- HfO2 in Pca21, Sc on Hf's site next to Ta on Hf's site, charge +1, spin 1/2, about C1 symmetry, nucleus: O with 2 Hf at 2.02 to 2.12 Å and 1 Sc at 2.14 Å, 2.67 Å from the atom with the most spin: PBEsol on HSE06 geometries (remark: the electron may be partly the host's own; the sign means little, as η is near 1) quadrupole coupling eQVzz/h of ¹⁷O -0.73 MHz
- cubic Mg1 O1 in Fm3̄m, no. 225, vacancy–Ga defect pair (V_Mg–Ga_Mg), charge +1, spin 1, about C2v symmetry, nucleus: O with 5 Mg at 2.14 to 2.23 Å, with the most spin, mean of 2 alike: r²SCAN on HSE06 geometries quadrupole coupling eQVzz/h of ¹⁷O -11.5 MHz, net spin on the atom (in its Voronoi cell) 0.632 electrons
- m-ZrO₂, H–Mg defect pair (Hᵢ–Mg_Zr), charge 0, spin 1/2, about C1 symmetry, nucleus: O with 1 H at 1.74 Å, 2 Zr at 2.07 to 2.12 Å and 1 Mg at 2.11 Å, 2.7 Å from the atom with the most spin: r²SCAN on HSE06 geometries (remark: this charge is never the stable one) quadrupole coupling eQVzz/h of ¹⁷O 1.00 MHz, net spin on the atom (in its Voronoi cell) 0.041 electrons
- α-quartz SiO2 in P3221, As on Si's site next to Ga on Si's site, charge -1, spin 1/2, about C1 symmetry, nucleus: O with 1 Si at 1.62 Å and 1 As at 1.88 Å, 1.88 Å from the atom with the most spin: PBEsol on HSE06 geometries (remark: this charge is never the stable one; the sign means little, as η is near 1) quadrupole coupling eQVzz/h of ¹⁷O 4.90 MHz
- sapphire (Al₂O₃), Ge–F defect pair (Ge_Al–F_O), charge -1, spin 1/2, about C1 symmetry, nucleus: O with 3 Al at 1.79 to 1.88 Å, 2.65 Å from the atom with the most spin: r²SCAN on HSE06 geometries (remark: this charge is never the stable one) quadrupole coupling eQVzz/h of ¹⁷O 2.89 MHz, net spin on the atom (in its Voronoi cell) 0.044 electrons
- zircon-type HfSiO₄, substitutional Co on the Hf site (Co_Hf), charge 0, spin 5/2, about Cs symmetry, nucleus: O with 1 Si at 1.66 Å and 1 Hf at 2.15 Å, 2.78 Å from the atom with the most spin: r²SCAN on HSE06 geometries quadrupole coupling eQVzz/h of ¹⁷O -9.07 MHz, net spin on the atom (in its Voronoi cell) 0.567 electrons
- wurtzite ZnO, N interstitial (Nᵢ), charge 0, spin 1/2, about Cs symmetry, nucleus: O with 4 Zn at 1.96 to 1.97 Å, 3.21 Å from the atom with the most spin, mean of 2 alike: PBEsol on HSE06 geometries (remark: the sign means little, as η is near 1) quadrupole coupling eQVzz/h of ¹⁷O 0.70 MHz
- rutile TiO2 in P42/mnm, Zn on Ti's site, charge -1, spin 1/2, about Cs symmetry, nucleus: O with 3 Ti at 1.91 to 2.04 Å, 2.77 Å from the atom with the most spin, mean of 2 alike: r²SCAN on HSE06 geometries (remark: this charge is never the stable one) quadrupole coupling eQVzz/h of ¹⁷O 1.40 MHz, net spin on the atom (in its Voronoi cell) 0.024 electrons
- rutile GeO2 in P42/mnm, N on O's site next to N on O's site, charge -1, spin 1/2, about C1 symmetry, nucleus: O with 3 Ge at 1.85 to 1.91 Å, 2.71 Å from the atom with the most spin: r²SCAN on HSE06 geometries quadrupole coupling eQVzz/h of ¹⁷O 7.36 MHz, net spin on the atom (in its Voronoi cell) 0.013 electrons
- Hf1 O4 Zr1 in Pc, no. 7, H–Sr defect pair (Hᵢ–Sr_Hf), polar orthorhombic phase, Hf and Zr in alternate (001) planes, charge 0, spin 1/2, about C1 symmetry, nucleus: O with 1 O at 2.08 Å, 1 Hf at 2.09 Å, 1 Zr at 2.10 Å and 1 Sr at 2.32 Å, with the most spin: r²SCAN on HSE06 geometries (remark: this charge is never the stable one) quadrupole coupling eQVzz/h of ¹⁷O -8.99 MHz, net spin on the atom (in its Voronoi cell) 0.560 electrons